Calculated properties

Formula  Symmetry  Functional  Remark  Mixing energy relative to Pt₂Ni₂Ga₃Al₃ and Pt₂Co₂Ga₃Al₃ in the Pm structure [meV atom⁻¹]
Al₃CoGa₃NiPt₂  Pm  r2SCAN meta-GGA  doubtful: it includes the strain energy of another functional's geometry  -4.601